DFT results

Crystal; Space group; System; Method; Remark; Result
SiH3(NiPr2)/monolayer WS2, freestanding; -; adsorbed without dissociation, 0.72/nm²; r2SCAN+rVV10; -; "net charge of the adsorbed species by Bader partitioning -0.01 e; adsorption-induced vacuum level shift 0.25 eV"
Al2SbAs; P-4m2, No. 115; F_{Sb} defect, alloy with an ordered atomic arrangement; DFT-HSE06; -; "shortest F–Al separation, defect charge +2 1.88 Å; F off-site displacement, q = +2 1.21 Å; shortest F–Al separation, defect charge 0 1.88 Å; F off-site displacement, q = 0 1.44 Å"
elementary step SiF2I2* → SiF2I* + I* on the Si-terminated ZrSi2(021) surface, axes c < a < b; -; -; harmonic transition-state theory on r2SCAN+rVV10//rev-vdW-DF2; "the same calculation in rev-vdW-DF2 missed its lab check on barriers; the saddle has no imaginary mode on a rigid slab; the saddle is mainly another motion than the bond's breaking"; "decadic logarithm of the forward rate coefficient in s⁻¹ at 200 °C 11.6; decadic logarithm of the forward rate coefficient in s⁻¹ at 300 °C 11.7; decadic logarithm of the forward rate coefficient in s⁻¹ at 400 °C 11.8; log10 kb (s⁻¹ per site, unit coverages) at 300 °C -5.1; log10 of the fraction of gas-phase collisions with the surface that lead to reaction at 300 °C -0.7"
adsorbate-free Au(111) surface; -; ordered monolayer of the phosphonic acid C11H25O3P (R-PO(OH)2 → RPO3H* + ½ H2, R = undecyl), coverage 4.58 molecules nm⁻², 1 per surface cell; optB88-vdW on rev-vdW-DF2 geometries; "not checked against measurements; without the herringbone reconstruction"; reaction energy per molecule relative to the uncoated surface and gas-phase molecules (negative = favorable) -1.79 eV
diffusion of the O vacancy along the Σ3 (112)[1-10] symmetric tilt grain boundary in rock-salt MgO; -; charge 0; DD-PBE0; "the same calculation in r2SCAN missed its lab check; not relaxed in its magnetic state"; "lowest-direction migration energy relative to bulk -2.01 eV; migration barrier in the easiest direction minus the bulk's, plus the segregation energy -2.79 eV"
(101) face of α-cristobalite SiO2 with 4.9 OCH3 per square nanometre; -; one impact of a neutral 25 eV Ar atom, normally incident, aim offset 0.1 Å from the highest Si atom, line passing H (1.9 Å above the top) at 1.24 Å and C (0.8 Å above the top) at 1.33 Å, slab 0 K, depth origin at the host's highest atom, increasing downward, negative above; r2SCAN molecular dynamics; "the total energy wasn't well conserved; one trajectory, not a mean"; "projectile kinetic energy at 1.2 fs 25.01 eV; projectile kinetic energy at 7.1 fs 24.93 eV; projectile kinetic energy at 13 fs 24.40 eV; projectile kinetic energy at 19 fs 22.60 eV; projectile kinetic energy at 25.2 fs 19.37 eV; projectile kinetic energy at 33 fs 12.45 eV"
amorphous CaMgSi2O6; -; one triplet O2 molecule, at one cell's bottleneck, in a ring of 1 Ca, 5 Si and 6 O atoms, centred 1.24 Å from the nearest atom of the undisturbed glass, closest contact O to Ca 2.34 Å; r2SCAN+rVV10; "a learned potential made the glass; bonds of the glass change; the search can miss sites where the gas takes an electron or reacts; a lower path may be missing"; "hopping distance for the barrier crossing 4.2 Å; Δr_max of the glass atoms (initial to final state of the jump) 1.1 Å; saddle-point energy of that single hop relative to its higher-energy endpoint (lower-precision settings) 0.12 eV; saddle-point energy of that single hop relative to its lower-energy endpoint (lower-precision settings) 1.49 eV"
Langmuir–Hinshelwood step cyclo[C(CH(CH2)(CH3))CHCHC(CH3)CHCH](a) + O(a) → cyclo[C(C(CH2)(CH3))CHCHC(CH3)CHCH](a) + OH(a) over Ru(10-15); -; -; harmonic transition-state theory on RPBE//rev-vdW-DF2; a lower path, on which other bonds change too, may exist; "log10(kf/s⁻¹) at 200 °C, per site at unit coverages -9.8; log10(kf/s⁻¹) at 300 °C, per site at unit coverages -5.9; log10(kf/s⁻¹) at 400 °C, per site at unit coverages -3.1; log10 kb (s⁻¹ per site, unit coverages) at 300 °C -7.2"